Computed values

LiInO₂ [I4̄2d] | r2SCAN+D3(BJ) | formation energy per atom -1.89 eV per atom
SrAs₃ [C2/m] | MACE-MPA-0 (machine-learned potential) | atomic volume 26.3 Å³ per atom
VIr₂Rh [P4/mmm], (110) plane strained biaxially by -2% | GGA-PBEsol (remark: without LO-TO splitting) | highest-frequency Γ mode without LO–TO splitting 244 cm⁻¹
NaFeO6I [P312] | SCAN | harmonic mean of the directional hole effective masses 2.626 m₀ | largest atomic spin magnetic moment 1.683 μB
SrPtNi [Imma] | HISS | atomic volume 18.2 Å³ per atom
ScInAlN₃ [P3m1] | LDA (VWN) | calculated band-gap energy 1.55 eV
delafossite CuAlO2 [R-3m], -1% uniaxial strain along [0001] | r²SCAN | calculated band-gap energy 2.35 eV
MgZnSSe [Pmm2], +2% biaxial strain in the (001) plane | r²SCAN | atomic volume 23.0 Å³ per atom
MgSbO₂F [P2₁/m], under uniaxial strain of +2% in the [001] direction, other dimensions fixed | DFT-LDA | calculated direct gap Eg,dir 3.622 eV
PbSn₂Te₃ [Immm] | PBE0+SOC | calculated band-gap energy 0.62 eV
BeCu₂Cl₄ [I4̄2m], P = 16 GPa | MN12-L | calculated band-gap energy 3.09 eV
ZrTaFe₂ [P4/mmm] | r²SCAN | unit-cell parameter a 3.108 Å | c lattice constant 6.320 Å | density ρ 10.44 g/cc | mean distance to the closest neighbouring atom 2.675 Å
ZrWSn₂S₈ [C2/m] | HSE | formation energy per atom -0.69 eV per atom
Na₂YBiTe₄ [P2/m], (100) plane strained biaxially by +2% | PET-OMAD-S+D3(BJ) (machine-learned potential) | atomic volume 30.0 Å³ per atom
Sn2GeSi5 [Pm] | HSE | calculated direct gap Eg,dir 0.453 eV
V₁₀CrMo [C2/m] | r²SCAN | DOS near EF (about ±0.4 eV) 1.338 states/eV per atom | maximum zone-centre vibrational frequency of the computational cell 294.5 cm⁻¹ | formation energy referenced to the Cmmm phases of V₅Cr and V₅Mo 5.773 meV/atom